Computed values

TiSiO<sub>4</sub> [I-4m2] was studied in PBEsol+U, where its bulk modulus equals 210 GPa.

Ta2Ru6AlZn3 [I4mm] was studied in DFT-PBEsol, where its bulk modulus equals 232 GPa.

MgNi2AuN [P4/mmm] was studied in SG4, where its bulk modulus equals 172 GPa.

Ag2TaPO6 [P-1] was studied in DFT-PBEsol, where its bulk modulus equals 71 GPa.

MgHg2S3 [Immm] was studied in DFT-PBEsol, where its bulk modulus equals 79 GPa.

Within DFT-HSE06, SnCuSb [P3m1] (remark: doubtful: it relaxed to a cell whose proportions differ from the given one's by over 8%) is found to have a bulk modulus of 37 GPa.

Within DFT-PBEsol, HfSiGe<sub>2</sub>O<sub>8</sub> [Cmm2] is found to have a bulk modulus of 237 GPa.

Within DFT-PBEsol, GaNiMo [P-62m] is found to have a bulk modulus of 213 GPa.

Within BEEF-vdW, Al<sub>6</sub>In<sub>2</sub>AgZn [Amm2] is found to have a bulk modulus of 56 GPa.

Within MACE-MPA-0 (machine-learned potential), TiTaSi [I4/mmm] is found to have a bulk modulus of 176 GPa.

Within DFT-PBEsol, Mg3HfZr5 [Cm] is found to have a bulk modulus of 72 GPa.

Mo<sub>2</sub>Ta<sub>3</sub> [R-3m] was studied in DFT-PBEsol, where its bulk modulus equals 237 GPa.

TiSi [Cmcm] was studied in DFT-r2SCAN, where its bulk modulus equals 154 GPa.

Mn<sub>2</sub>Ba<sub>3</sub>O<sub>5</sub> [Immm] was studied in DFT-PBEsol (remark: not the ground state), where its bulk modulus equals 100 GPa.

Au<sub>3</sub>Pt [P4/mmm] was studied in DFT-PBEsol, where its bulk modulus equals 199 GPa.

Within DFT-PBEsol, HfSi<sub>2</sub>Ge<sub>3</sub>N<sub>8</sub> [C2/m] is found to have a bulk modulus of 232 GPa.

Within DFT-PBEsol, InHg<sub>2</sub>AgS<sub>4</sub> [I-42m] is found to have a bulk modulus of 62 GPa.

Ag<sub>4</sub>TiMg [Cmmm] was studied in DFT-HSE06, where its bulk modulus equals 98 GPa.

Within PET-MAD-S 1.6 (machine-learned potential), WMoB [Cmcm] is found to have a bulk modulus of 234 GPa.

Pd<sub>3</sub>Zn<sub>6</sub>Ir<sub>2</sub>Ru [Cmmm] was studied in DFT-PBEsol, where its bulk modulus equals 195 GPa.

Within DFT (LDA), AlIn<sub>3</sub>As<sub>2</sub>Sb<sub>2</sub> [P3m1] is found to have a bulk modulus of 54 GPa.

Within DFT-PBEsol, GaCuLu [P6<sub>3</sub>/mmc] is found to have a bulk modulus of 97 GPa.

Within rVV10, GaLuTe<sub>3</sub> [Cmc2<sub>1</sub>] is found to have a bulk modulus of 28 GPa.

AlZnCuPd [F-43m] was studied in DFT-HSE06, where its bulk modulus equals 136 GPa.

Within DFT-PBEsol, In<sub>2</sub>Nb<sub>5</sub>Ti [I4/mmm] is found to have a bulk modulus of 150 GPa.

Sn<sub>6</sub>S<sub>5</sub>Se [P-3m1] was studied in MACE-MPA-0 (machine-learned potential), where its bulk modulus equals 56 GPa.

Within SevenNet-0+D3(BJ) (machine-learned potential), KAuF6 [R-3] is found to have a bulk modulus of 18 GPa.

Within DFT-PBEsol, Sc3CoNiPt [I4/mmm] is found to have a bulk modulus of 133 GPa.

SnTi<sub>2</sub>CaSrO<sub>8</sub> [Cm] was studied in rigid-ion Morse (force field) (remark: doubtful: the cell is unstable against strain in DFT), where its bulk modulus equals 112 GPa.

AlPtFeMn [F-43m] was studied in DFT-PBEsol, where its bulk modulus equals 213 GPa.

Within DFT-PBEsol, La3AlC [Pm-3m] is found to have a bulk modulus of 60 GPa.

Mg<sub>2</sub>CaTe<sub>3</sub> [Cmcm] was studied in DFT-PBEsol, where its bulk modulus equals 36 GPa.